{"formula": "rhombohedral NaLa6OsI12", "sg": "R-3, #148", "xc": "r²SCAN+rVV10 shifted to the HSE06 gap", "refractive index for 589 nm light polarised normal to the c axis": 2.42, "real part of the refractive index for E ∥ c at 589 nm": 2.54}
{"formula": "tetragonal Mg30CoCrO32", "sg": "P4/mmm, #123", "xc": "r²SCAN+U", "energy above the hull (EAH) [meV/atom]": 29, "mass density [g/cm3]": 3.77}
{"formula": "rhombohedral Rb4Np3PuSe8", "sg": "R-3m, #166", "xc": "r²SCAN+rVV10", "net spin moment [μB/atom]": 1.1}
{"formula": "orthorhombic Sr3AuSi2", "sg": "Pnma, #62", "xc": "r²SCAN", "volume per atom [Å3/atom]": 30}